binary-encounter-Bethe (BEB) theory on G0W0 levels//ωB97X-D3(BJ) run on gaseous ZnCl, name: zinc monochloride (remark: not checked against measurements) finished: electron-impact ionization rate coefficient (Maxwellian electrons, kT = 2 eV) = 2.7e-16 m³/s, electron-impact ionization rate coefficient (Maxwellian electrons, kT = 3 eV) = 2e-15 m³/s, electron-impact ionization rate coefficient (Maxwellian electrons, kT = 5 eV) = 1.2e-14 m³/s, electron-impact ionization rate coefficient (Maxwellian electrons, kT = 10 eV) = 5.4e-14 m³/s
CCSD(T)//ωB97X-D3(BJ) run on gas-phase dissociative ionization e⁻ + PH(NEtMe)2 → PH(NEtMe) + NEtMe⁺ (rearranged) + 2 e⁻ (remark: not checked against measurements) finished: thermochemical threshold energy at 0 K = 8.11 eV